First-principles data

clean Al(111) + 1.2 O/nm², recoil ejection of AlO from the surface, kick along the outward normal to the group AlO as a whole with ligands that it shared with its neighbours, which has 9 Al-Al and 2 O-Al bonds to the surface and whose Al lies 0.76 Å below the highest atom, 0.83 nm² cell at 0 K, one trajectory after a recoil of 11.1 eV
functional: r2SCAN molecular dynamics
kinetic energy of the AlO along the normal (at 7.67 fs): 10.21 eV
kinetic energy of the AlO along the normal (at 15.41 fs): 8.68 eV
kinetic energy of the AlO along the normal (at 23.23 fs): 7.34 eV
kinetic energy of the AlO along the normal (at 32.59 fs): 6.16 eV
kinetic energy of the AlO along the normal (at 42.27 fs): 5.20 eV
kinetic energy of the AlO along the normal (at 53.71 fs): 4.17 eV